First-principles data

Mg3NbRh4 intermetallic (space group Pmmm, #47) | the RPA on a reaction (on r2SCAN's orbitals) | energy to give off solid Mg by the RPA: 0.53 eV per Mg atom